DFT results

* a-Al$_2$O$_3$ (7.2 OH/nm²), reaction MoCl5 → MoCl4* + Cl* at a full inhibitor layer of 1,2-ethanedithiol (bound by ethanedithiol + OH* → C2H5S2* + H2O; 2.7 per nm²), 1.11 nm² cell: optB88-vdW//r²SCAN+rVV10 (remark: not checked against measurements; from a constrained structure, not a true saddle; one patch of a glass that a learned potential made; the slab has a lower form) E$_{TS}$ relative to the separated reactants -0.27 eV, barrier height measured from the adsorbed state 1.18 eV, transition-state destabilization by the inhibitor (positive if raised), inhibited minus uninhibited surface at their respective best sites 1.31 eV
* clean W(110), reaction [C2H5O]* + HfCl4 → Cl* + [C2H5O]HfCl3 at a full inhibitor layer of (3-aminopropyl)triethoxysilane (bound by APTES → SiC7H18NO2* + C2H5O*; 1.3 per nm²), 1.48 nm² cell: optB88-vdW//r²SCAN+rVV10 (remark: not checked against measurements; the reference layer relaxed to a lower form) E$_{TS}$ relative to the separated reactants 0.34 eV, barrier height measured from the adsorbed state 0.98 eV, overall reaction energy, separated reactants to separated products -0.30 eV
* bare Ru(0001), reaction Ni(dmap)2 → Ni(dmap)* + dmap* (Ni(dmap)2 = bis(1-dimethylamino-2-propoxo)nickel), 1.57 nm² cell: optB88-vdW//r²SCAN+rVV10 (remark: r2SCAN+rVV10 missed its lab check on barriers; the saddle may be that of another motion) E$_{TS}$ relative to the separated reactants -2.89 eV
* bare amorphous HfO2, reaction [C6H5N]H* + Ru(EtCp)2 → [C6H5N]Ru(EtCp)* + EtCpH (Ru(EtCp)2 = bis(ethylcyclopentadienyl)ruthenium) at a full inhibitor layer of aniline (bound by aniline → C6H6N* + H*; 1.7 per nm²), 1.19 nm² cell: optB88-vdW//r²SCAN+rVV10 (remark: not checked against measurements; one patch of a glass that a learned potential made) E$_{TS}$ relative to the separated reactants 2.02 eV, final-state energy with products adsorbed, relative to reactants at infinite separation 1.12 eV, overall reaction energy, separated reactants to separated products 1.83 eV
* a-MoO$_3$ with 4.1 OH/nm² (Mo native oxide model), reaction Hf(NMe2)4 → Hf(NMe2)3* + NMe2* (Hf(NMe2)4 = tetrakis(dimethylamido)hafnium) at a full inhibitor layer of pyridine (bound by pyridine → C5H4N* + H*; 2.0 per nm²), 1.46 nm² cell: HSE06-D3(BJ)//r²SCAN+rVV10 (remark: not checked against measurements; a surface atom is drawn up, over an unknown barrier; from a constrained structure, not a true saddle; its electronic state is in doubt; one patch of a glass that a learned potential made) E$_{TS}$ relative to the separated reactants -0.05 eV, barrier height measured from the adsorbed state 0.99 eV, transition-state destabilization by the inhibitor (positive if raised), inhibited minus uninhibited surface at their respective best sites 0.76 eV
* clean Cu(111), reaction [C6H6O3P]* + HfCl4 → Cl* + [C6H6O3P]HfCl3* at a full inhibitor layer of phenylphosphonic acid (bound by PhPO3H2 → PC6H6O3* + ½ H2; 4.7 per nm²), 1.48 nm² cell: optB88-vdW//r²SCAN+rVV10 (remark: not checked against measurements; a higher saddle may lie on the way; from a constrained structure, not a true saddle; includes a rearrangement of the surface) E$_{TS}$ relative to the separated reactants 0.84 eV, barrier height measured from the adsorbed state 1.35 eV
* amorphous WO3 with 4.1 OH per nm² (a model of tungsten's native oxide), reaction O-[C5H13O2Si]* + MoCl5 → O-MoCl4* + [C5H13O2Si]Cl at a full inhibitor layer of trimethoxy(propyl)silane (bound by Si(nPr)(OMe)3 + H* → SiC5H13O2* + CH4O; 2.0 per nm²), less one molecule per cell,, 1.46 nm² cell: r²SCAN+rVV10 (remark: not checked against measurements; an unconfirmed saddle; one patch of a glass that a learned potential made) E$_{TS}$ relative to the separated reactants 0.49 eV, barrier height measured from the adsorbed state 1.43 eV
* a-SiO$_2$ (4.1 OH/nm²), reaction O-[C3H9Si]* + GaMe3 → O-GaMe2* + [C3H9Si]Me (GaMe3 = trimethylgallium) at a full inhibitor layer of (dimethylamino)trimethylsilane (bound by SiMe3(NMe2) + H* → SiC3H9* + C2H7N; 2.8 per nm²), 1.45 nm² cell: ωB97M-V//r²SCAN+rVV10 (remark: not checked against measurements; one patch of a glass that a learned potential made; the slab has a lower form) E$_{TS}$ relative to the separated reactants 1.54 eV, barrier height measured from the adsorbed state 2.16 eV, final-state energy with products adsorbed, relative to reactants at infinite separation -0.16 eV, overall reaction energy, separated reactants to separated products 0.30 eV
* bare TiC(100), reaction Ru(EtCp)2 → C14H17Ru* + H* (by C-H scission; Ru(EtCp)2 = bis(ethylcyclopentadienyl)ruthenium) at a full inhibitor layer of butanethiol (bound by BuSH → C4H9S* + H*; 2.5 per nm²), less one molecule per cell,, 1.21 nm² cell: r²SCAN+rVV10 (remark: not checked against measurements; an unconfirmed saddle) E$_{TS}$ relative to the separated reactants 1.01 eV, barrier height measured from the adsorbed state 2.23 eV, transition-state destabilization by the inhibitor (positive if raised), inhibited minus uninhibited surface at their respective best sites 0.38 eV
* clean c-TaN(100), distorted, reaction MoCl5 → MoCl4* + Cl* at a full inhibitor layer of pyridine (bound by pyridine → C5H4N* + ½ H2; 5.2 per nm²), 1.54 nm² cell: rev-vdW-DF2//r²SCAN+rVV10 (remark: not checked against measurements; from a constrained structure, not a true saddle; its electronic state is in doubt; the ideal slab's distortion is peculiar to this cell; the reference layer relaxed to a lower form) E$_{TS}$ relative to the separated reactants -0.85 eV, transition-state destabilization by the inhibitor (positive if raised), inhibited minus uninhibited surface at their respective best sites 5.73 eV
* clean Mo(110), reaction Mo(CO)6 → Mo(CO)5* + CO* at a full inhibitor layer of 3-hexyne (bound by hexyne → C6H9* + ½ H2; 3.3 per nm²), less one molecule per cell,, 1.54 nm² cell: rev-vdW-DF2//r²SCAN+rVV10 (remark: not checked against measurements; from a constrained structure, not a true saddle; other bonds change too; the inhibitors move aside, over an unknown barrier; the top may be a constrained point on the way into the layer) E$_{TS}$ relative to the separated reactants -0.09 eV, transition-state destabilization by the inhibitor (positive if raised), inhibited minus uninhibited surface at their respective best sites 4.53 eV
* bare W$_2$N(001) (tetragonal, β-Mo$_2$N-type), reaction MoO2Cl2 → MoO2Cl* + Cl* at a full inhibitor layer of (dimethylamino)trimethylsilane (bound by SiMe3(NMe2) → SiC5H14N* + ½ H2; 2.0 per nm²), 1.46 nm² cell: r²SCAN+rVV10 (remark: not checked against measurements; from a constrained structure, not a true saddle; its electronic state is in doubt; the slab has a lower form) E$_{TS}$ relative to the separated reactants -5.04 eV, barrier height measured from the adsorbed state 1.24 eV, transition-state destabilization by the inhibitor (positive if raised), inhibited minus uninhibited surface at their respective best sites 1.45 eV